Computed values

| Crystal | Space group | System | Method | Remark | Result |
|---|---|---|---|---|---|
| monoclinic ZrO₂ | P2₁/c, #14 | iron incorporated on the zirconium sublattice, charge +2, spin 3, about C1 symmetry, nucleus: O with 1 Fe at 1.85 Å and 2 Zr at 2.11 Å, 1.85 Å from the atom with the most spin | HSE06 | - | principal ¹⁷O hyperfine value (smallest in size) -2.65 MHz; principal ¹⁷O hyperfine value (middle in size) 3.90 MHz; principal ¹⁷O hyperfine value (largest in size) -8.00 MHz; core-polarization part of the isotropic ¹⁷O hyperfine coupling -0.20 MHz |
| W(110) (bare) against a-Si₃N₄ terminated by NH₂ at 4.3 per nm² and NH at 4.3 per nm² | - | initial uptake of bis(tert-butylimido)bis(dimethylamido)molybdenum after the inhibitor acetylacetone (enol) (100 Pa; a layer with a one-molecule gap in each cell wherever it stays), 10 Pa precursor partial pressure | transition-state theory on r2SCAN+rVV10 (no better than guessing on published processes) | this method missed its lab check on sticking probabilities; first steps on ideal surfaces, not a film's selectivity; one patch of a glass that a learned potential made; the limits are for a further step that takes 1 s or no time; the slab has a lower form; this approach missed its lab check on selectivity; uptake on W(110) may be too low | lower limit of log10 of the uptake rate on W(110) over that on Si3N4 (150 °C) -12.2; lower limit of log10 of the uptake rate on W(110) over that on Si3N4 (250 °C) -12.6; lower limit of log10 of the uptake rate on W(110) over that on Si3N4 (350 °C) -12.9; upper limit of log10 of the uptake rate on W(110) over that on Si3N4 (150 °C) -6.8; upper limit of log10 of the uptake rate on W(110) over that on Si3N4 (250 °C) -5.8; upper limit of log10 of the uptake rate on W(110) over that on Si3N4 (350 °C) -5.1 |
| low quartz (SiO₂) | - | pair made of tin incorporated on the silicon sublattice and carbon incorporated on the silicon sublattice, charge +1, spin 1/2, about C1 symmetry, nucleus: Si with 4 O at 1.60 to 1.67 Å, 1.67 Å from the atom with the most spin | PBEsol on HSE06 geometries | the isotropic part lacks core polarization | isotropic ²⁹Si hyperfine coupling a 38.4 MHz; axial ²⁹Si hyperfine coupling b (A∥ = a + 2b) -0.90 MHz |
| polar orthorhombic (Pca21) ZrO2 with Ga on 6.25% of the cation sites and Nb on 6.25% of the cation sites | - | stress-free, one quasi-random Zr28Ga2Nb2O64 cell, single domain, axis 1 the long one and 3 along the polarization as counted from fluorite | PBEsol | not checked against measurements | piezoelectric constant d33 -2.3 pm/V; piezoelectric constant d31 -5.3 pm/V; piezoelectric constant d32 -3.3 pm/V; piezoelectric constant d15 -4.9 pm/V; piezoelectric constant d24 13.0 pm/V; piezoelectric constant d33,f of a clamped film (along c) -4.78 pm/V |
| H at an interstitial site in a-In₂O₃ | - | 180-atom supercell, sample 7, EF at the CBM, referenced to ½H₂ | r2SCAN | a learned potential made the glass; not checked against measurements; includes a lasting rearrangement of the glass | formation energy at the most stable site (charge -1, as a hydroxyl beside two trapped electrons) 0.23 eV |
| bare InP(110) | - | O atom (bonded to H and C) of intact adsorbed acetic acid, coverage 0.68 per nm² | r2SCAN ΔSCF on r2SCAN+rVV10 geometries | not checked against measurements | initial-state part of the O 1s shift (relative to O bonded to H and C in gaseous AcOH) 0.92 eV |
| thermal ALD of Ir on Ir(111) using IrCl(CO)₃ and H₂ | - | doses: 10 Pa for 2 s then 100 Pa for 10 s, with 5 s purges | a mean-field microkinetic model on RPBE//rev-vdW-DF2 (worse than guessing on published processes) | this model missed its lab check; the model has no sink for the precursor's carbon, so any that stays limits growth; unlimited, CVD-like growth from an endless supply of gas | net Ir growth per cycle (200 °C) 0.39 atoms/nm²; net Ir growth per cycle (300 °C) 19 atoms/nm²; net Ir growth per cycle (400 °C) 700 atoms/nm² |
| the transition state of the gas-phase protolysis AlH(CH3)2 + HCOOH → Al(HCOO)(CH3)2 + H2 | - | singlet path | ωB97X-D3(BJ) | - | H-H distance (forming bond) 1.05 Å; H-H Mayer bond order (forming bond) 0.41 |
| gaseous RhH(CH3)Cp(CO) | - | - | ωB97X-D3(BJ) | - | dipole moment 2.06 D |
| the transition state of the gas-phase silylation Si(OCH3)4 + SiH4 → CH3OSi(OCH3)(SiH3)OCH3 + CH3OH | - | singlet path | ωB97X-D3(BJ) | - | Si-O distance (breaking bond) 1.83 Å; Si-O Mayer bond order (breaking bond) 0.67; H-Si distance (breaking bond) 2.08 Å; H-Si Mayer bond order (breaking bond) 0.28; Si-Si distance (forming bond) 2.80 Å; Si-Si Mayer bond order (forming bond) 0.58 |
| In-Ga-Zn oxide (amorphous, 3:2:1 metal atomic ratio) | - | Zn atom (bonded to 5 O; 3.62 Å from the defect) at interstitial H (charge -1; as H on metal; nearest metals In at 1.9 Å, In at 2.0 Å, Ga at 2.8 Å, Ga at 3.0 Å and In at 3.5 Å) | LAK on r2SCAN geometries | such values missed their lab check; a learned potential made the glass; the structure isn't a minimum in HSE06; usually not the lowest form at this charge | quadrupole coupling C_Q of ⁶⁷Zn 24.8 MHz |
| 3C-SiC | F-43m | interstitial Fe | DD-RSH-CAM | a lower state may be missing; this method missed its lab check | highest stable charge 3 e; lowest stable charge 0.00 e |